DFT results

1. monoclinic Al₂GaGdO₆ (space group Cm): MACE-MPA-0 (machine-learned potential) volume 11.8 Å³/atom